BaGa2Se4(001) [Cccm], terminated by a half-occupied layer of Ba, with Se beneath, from the bulk band edges by r2SCAN+rVV10 -> ionization potential 4.3 eV
C12H8Hg2I4N6(11-1) [P-1], terminated by H (out of CH3), with CH2 (out of CH3), 2 C, CN, CH, NI (out of HgNI), C, N, N, C, HgN (out of HgNI) and I beneath, from the bulk band edges by HSE06 -> ionization potential 6.3 eV
BaCa2O9Si3(010) [P-1], terminated by O (out of SiO), with BaO, Si (out of SiO) and O beneath, from the bulk band edges by HSE06 -> ionization potential 7.5 eV
AsK3S11Ta2(110) [Cc], S-terminated, with KAsS beneath, from the bulk band edges by r2SCAN -> ionization potential 5.6 eV
ordered Mg0.75Cd0.25Te(210) [P-43m], terminated by a half-occupied layer of Mg, with a half-occupied layer of Te, Mg (out of MgCd) and 2 Te beneath, from the bulk band edges by r2SCAN+rVV10 -> ionization potential 6.3 eV
Lu2O7Ti2(111) [C2/m], O-terminated, with O and Lu beneath, from the bulk band edges by r2SCAN -> ionization potential 6.6 eV
Ba(NO3)Cl [Pnma], (101) surface, ending in Cl over Ba, from the bulk band edges by r2SCAN -> ionization potential 7.5 eV
AsSr(11-20) [P-62m], terminated by 2 Sr, with Sr and 6 As beneath, from the bulk band edges by HSE06 -> ionization potential 2.3 eV
Ba3Sb4 [Fdd2], (130) surface, ending in Sb over Sb and 3 Ba, from the bulk band edges by r2SCAN+rVV10 -> ionization potential 3.9 eV
Bi2ClInS4(001) [C2/m], terminated by a half-occupied layer of Cl, with S beneath, from the bulk band edges by HSE06 -> ionization potential 7.4 eV
BaF6MgNi(10-11) [P-31c], F-terminated, with F and Ni beneath, from the bulk band edges by r2SCAN+U -> ionization potential 7.5 eV
As2BaGa2(10-1) [P21/c], Ga-terminated, with BaGaAs2 beneath, from the bulk band edges by r2SCAN+rVV10 -> ionization potential 4.0 eV
CsS2Tb(0001) [R-3m], terminated by a half-occupied layer of Cs, with S beneath, from the bulk band edges by r2SCAN+rVV10 (remark: 4f levels left out) -> ionization potential 2.0 eV
CoGeTe3(0001) [R-3], terminated by 3 Te, with Ge beneath, from the bulk band edges by r2SCAN+rVV10 -> ionization potential 4.9 eV
P2S6Zn2(010) [C2/m], ZnS2-terminated, with P2S2 beneath, from the bulk band edges by r2SCAN+rVV10 -> ionization potential 6.0 eV
alpha-N2SZr2(10-10), terminated by a half-occupied layer of S, with ZrN beneath, from the bulk band edges by r2SCAN -> ionization potential 5.7 eV
Li8Bi2PdO10 [C2/m], (010) surface, ending in Li8Bi2PdO10 over Li8Bi2PdO10, from the bulk band edges by HSE06 -> ionization potential 6.2 eV
Ba3MgO9Sb2(10-10) [P63/mmc], terminated by Ba2O2 (out of Ba2Sb2O2), with 2 O, 2 Sb (out of Ba2Sb2O2) and 4 O beneath, from the bulk band edges by HSE06 -> ionization potential 5.5 eV
tetragonal AuCsI3 perovskite(101) [I4/mmm], terminated by a half-occupied layer of Cs, with 2 I beneath, from the bulk band edges by r2SCAN+rVV10 -> ionization potential 5.8 eV
Cu2MgIn2S5 [Cm], (312) surface, ending in Cu2MgIn2S5 over Cu2MgIn2S5, from the bulk band edges by r2SCAN -> ionization potential 5.0 eV
CsKMo3O10(001) [P-1], O-terminated, with Cs beneath, from the bulk band edges by HSE06 -> ionization potential 7.6 eV
F10NbSb(010) [P-1], F-terminated, with F and F beneath, from the bulk band edges by r2SCAN+rVV10 -> ionization potential 10.9 eV
Ba2Bi2Zn(110) [Ibam], Ba-terminated, with Bi beneath, from the bulk band edges by r2SCAN+rVV10 -> ionization potential 2.6 eV
Mo2O6W(110) [P42/mnm], O-terminated, with 2 O beneath, from the bulk band edges by r2SCAN+U -> ionization potential 6.3 eV
Na4O5U(100) [I4/m], Na-terminated, with O and Na beneath, from the bulk band edges by r2SCAN -> ionization potential 4.4 eV
monoclinic As2Zn(001), terminated by 2 As, with ZnAs beneath, from the bulk band edges by HSE06 -> ionization potential 5.2 eV
AgCuInF6 [C2/c], (110) surface, ending in CuF2 (out of CuInF3) over F, InF (out of CuInF3) and Ag2F4, from the bulk band edges by HSE06 -> ionization potential 6.2 eV
CdCu2Se3SiTe(110) [Cm], terminated by a half-occupied layer of Te, with Cu beneath, from the bulk band edges by r2SCAN -> ionization potential 5.4 eV
F3OSb(001) [P-1], F-terminated, with F beneath, from the bulk band edges by r2SCAN+rVV10 -> ionization potential 10.2 eV
β-C2NiO4(010), terminated by 2 O, with C beneath, from the bulk band edges by r2SCAN+U -> ionization potential 8.5 eV
Cs2Ni(NO3)4 [P-1], (010) surface, ending in O (out of 3 O) over N, 2 O (out of 3 O) and O, from the bulk band edges by r2SCAN+U -> ionization potential 6.8 eV
Sr5Cu2O8 [I4/mmm], (110) surface, ending in half a plane of Sr over 4 O, from the bulk band edges by HSE06 (remark: The ionisation energy lies outside the usual range, so it may be wrong) -> ionization potential 1.9 eV